First-principles data

solid Rh4F20, molecular crystal, space group P21/c, 2 formula units per primitive cell; rev-vdW-DF2 (remark: the crystal's vibrations may need more k-points); lowest optical phonon wavenumber at Γ 31 cm-1
a-InGaZnO (In:Ga:Zn = 5:1:3), 8 Ga atoms, quenched, defect-free, sample ID 4; r2SCAN with semicore states (remark: such values missed their lab check; a learned potential made the glass); mean size of the quadrupole coupling C_Q of ⁷¹Ga (over all) 16.0 MHz; mean size of the quadrupole coupling C_Q of ⁷¹Ga (over the 6 bonded to 4 O) 16.2 MHz